Calculated properties

With DD-r²SCANH with spin-orbit coupling, we obtain for Nb₂SrSe₄ (space group Pmn2₁) a calculated energy gap of 1.0 eV.

Calculations on MgSb2Te4 (space group R-3m) with r²SCAN yield a volume per atom of 32 Å^3/atom.